compound	space group	system	method	remark	result
AuNiPd2	P4/mmm	mercury-for-gold substitution (Hg_Au), 1 in 8	r²SCAN	doubtful: it includes the strain energy of another functional's geometry	substitution energy E_sub 0.0 eV
(101)-oriented In4PdZn surface	P4/mmm	11.1 Å film	PET-OMat-S (machine-learned potential)	-	surface energy σ 0.5 J/m2